{"formula": "Li6NCl3", "sg": "No. 164", "xc": "LDA", "hole mass (harmonic mean over directions) [m_e]": 1.138}
{"formula": "TeO3", "sg": "No. 12", "case": "sheet, 3-layer stack", "xc": "rVV10", "remark": "doubtful", "hole mass (harmonic mean over directions) [m_e]": 7.251}
{"formula": "Sn2Ge2S3Se5", "sg": "Pm", "xc": "r2SCAN+rVV10", "remark": "doubtful", "hole mass (harmonic mean over directions) [m_e]": 0.465}
{"formula": "Ga6Se5S", "sg": "No. 8", "case": "sheet, 2-layer stack", "xc": "HSE06+D3(BJ)", "remark": "doubtful", "hole mass (harmonic mean over directions) [m_e]": 3.439}